compound & space group & method & E$_{form}$ [eV/atom] \\
\hline
Ti3SbH2 & P42/mmc & PBE & -0.48 \\